Calculated properties

| crystal | symmetry | case | theory | specific surface energy [J/m2] |
|---|---|---|---|---|
| MgHgZn2S4 | R3m | (11-20) surface, 5.9 Å film | DFT-r2SCAN | 0.5 |